DFT results

[optB88-vdW//rev-vdW-DF2] reaction Ru(PhEt)(chd)* + O* → Ru(PhEt)* + cyclo[CH(O)CH2CH2CHCHCH]* on Ru(0001) precovered with 7.5 O per nm², 1.59 nm² cell, PhEt: ethylbenzene, chd: 1,3-cyclohexadiene (remark: the same calculation in rev-vdW-DF2 missed its lab check on clean surfaces' barriers; only an estimate, as no saddle converged): E_act vs. separately adsorbed reactants = 1.79 eV
[RPBE//rev-vdW-DF2] elementary step N₂H₄* + Br* ⟶ NH₂NH* + HBr* on Br-precovered Mo(110) at 3.6 Br per nm², surface cell area 1.12 nm²: E_act vs. separately adsorbed reactants = 2.00 eV, E_a,rev (from separately adsorbed products) = 0.64 eV